First-principles data

CuAlBr4 in I-4 | GGA-PBEsol | ΔH_f -0.97 eV per atom
Na2CdSiSeS3 in Cmc21 | HSE06 | ΔH_f -0.95 eV per atom